Computed values

crystal, symmetry, theory, result
BiRhGeO6, No. 163, r2SCAN, elastic tensor component C11 283 GPa; elastic tensor component C12 124 GPa; elastic tensor component C13 80.8 GPa; elastic tensor component C33 142 GPa; elastic tensor component C44 76.8 GPa; elastic tensor component C15 24.2 GPa
La2SnBi intermetallic, No. 63, r2SCAN+rVV10, elastic tensor component C44 14.7 GPa; elastic tensor component C55 64.4 GPa; elastic tensor component C66 21.8 GPa